DFT results

4H-SiC | r²SCAN | largest shear thickness coupling k2 0.0 % | largest clamped film e31f 0.05 C/m² | largest harvesting figure 0 GPa
Mg₂AsN₃ (Cmc2₁) | r²SCAN | largest shear thickness coupling k2 17.2 % | largest clamped film e31f 1.57 C/m² | largest harvesting figure 22.1 GPa
zinc-blende BAs | r²SCAN | largest shear thickness coupling k2 0.3 % | largest clamped film e31f 0.19 C/m² | largest harvesting figure 0.4 GPa
Sr₂YGaS₅ (Cmc2₁) | r²SCAN | largest shear thickness coupling k2 1.0 % | largest clamped film e31f 0.28 C/m² | largest harvesting figure 0.74 GPa